Simulation summary

* gaseous Ti(NMe2)(OH)2, name: (dimethylamido)dihydroxotitanium: binary-encounter-Bethe (BEB) theory on Hartree-Fock orbitals with an ωB97M-V threshold (remark: not checked against measurements) total electron-impact ionization cross section at 8 eV 0.0880 Å², total electron-impact ionization cross section at 10 eV 0.366 Å², total electron-impact ionization cross section at 12 eV 0.792 Å²
* gaseous Ir(EtCp)(cod), name: (1,5-cyclooctadiene)(ethylcyclopentadienyl)iridium: binary-encounter-Bethe (BEB) theory on G0W0 levels//ωB97X-D3(BJ) (remark: not checked against measurements) total electron-impact ionization cross section at 8 eV 0.354 Å², total electron-impact ionization cross section at 10 eV 2.12 Å², total electron-impact ionization cross section at 12 eV 4.83 Å², total electron-impact ionization cross section at 15 eV 10.7 Å², total electron-impact ionization cross section at 20 eV 21.4 Å², total electron-impact ionization cross section at 30 eV 36.2 Å²
* gaseous Cr(CO)5(PH3), name: pentacarbonyl(phosphine)chromium: binary-encounter-Bethe (BEB) theory on G0W0 levels//ωB97X-D3(BJ) (remark: not checked against measurements) total electron-impact ionization cross section at 8 eV 0.0533 Å², total electron-impact ionization cross section at 10 eV 0.718 Å², total electron-impact ionization cross section at 12 eV 1.39 Å², total electron-impact ionization cross section at 15 eV 2.70 Å², total electron-impact ionization cross section at 20 eV 7.19 Å², total electron-impact ionization cross section at 30 eV 14.7 Å²
* gaseous MgH(NiPr2), name: (diisopropylamido)hydridomagnesium: binary-encounter-Bethe (BEB) theory on Hartree-Fock orbitals with an ωB97M-V threshold (remark: not checked against measurements) total electron-impact ionization cross section at 8 eV 0.171 Å², total electron-impact ionization cross section at 10 eV 0.660 Å², total electron-impact ionization cross section at 12 eV 1.42 Å², total electron-impact ionization cross section at 15 eV 3.38 Å², total electron-impact ionization cross section at 20 eV 8.09 Å², total electron-impact ionization cross section at 30 eV 14.9 Å²